With r²SCAN ΔSCF on r²SCAN+rVV10 geometries, we obtain for a surface W atom (bonded to 10 W, and to Cl and Hf of the adsorbate; 0.1 Å above the adsorbate-free surface's top heavy atom; one of 3 alike) beside intact adsorbed HfCl4 on bare W(110) (coverage 0.88 per nm²) (remark: its lab check passed, but had no case like this) a W 4f7/2 binding energy (referenced to the Fermi level, calibrated to one measured line) of 31.32 eV, a tungsten 4f7/2 core-electron binding energy shift (ΔCEBE) from the same level in the substrate of -0.07 eV, a W 4f7/2 core-level shift excluding final-state screening, relative to the same line of the substrate of 0.09 eV and a final-state (screening) contribution to the W 4f7/2 binding energy shift from the substrate line of -0.16 eV.